Calculated properties

Compound & Symmetry & Case & Method & n-type Seebeck coefficient S (n = 10²⁰ cm⁻³, T = 900 K, scattering rate ∝ DOS) [uV/K] & p-type Seebeck coefficient S (10²⁰ cm⁻³, 900 K, DOS-proportional scattering) [uV/K] \\
\hline
BaGe₂ & Pnma, orthorhombic & temperature: 900, doping: 20 & scattering in proportion to the density of states in r2SCAN & -237 & 179 \\